Simulation summary

According to DFT-r2SCAN, Pd₅Ni₅Co₂ [C2/m] has a calculated band gap Eg of 0.00 eV.